Task: estimate the r²SCAN result for Cl2 Eu2 H4 Zn1 (#5).
Answer: net moment 1.56 μB per atom

Task: estimate the r²SCAN result for Al2 Ni5 Si1 (#139).
Answer: net moment 0.00 μB per atom

Q: What does r²SCAN+U give for NiOsO4 (I41md)?
A: The net moment is 0.01 μB per atom.

Q: What does r²SCAN+U give for B1 Na1 Ni1 O3 (#198)?
A: The net moment is 0.00 μB per atom.

Q: What does r²SCAN give for As2 K1 Pt4 (#38)?
A: The net moment is 0.00 μB per atom.

Q: What does r²SCAN+rVV10 give for Cd3 Mn1 Na1 P3 (#6)?
A: The net moment is 0.00 μB per atom.

Q: What does r²SCAN+rVV10 give for Os1 Sb1 Te1 (#14)?
A: The net moment is 0.00 μB per atom.

Q: What does r²SCAN+rVV10 give for C2 N2 O2 Zn1 (#12)?
A: The net moment is 0.00 μB per atom.

Q: What does r²SCAN give for VMnCoAl (P42/mmc) (remark: the magnetic order is undecided)?
A: The net moment is 0.10 μB per atom.

Q: What does GGA-PBE give for Li1 O6 Rh2 Sb1 (#149)?
A: The net moment is 0.00 μB per atom.

Task: estimate the HSEsol result for Cs2 Cu1 H3 (#194).
Answer: net moment 0.00 μB per atom

Task: estimate the GGA-PBE result for As1 La2 Li2 Sb3 (#107).
Answer: net moment 0.00 μB per atom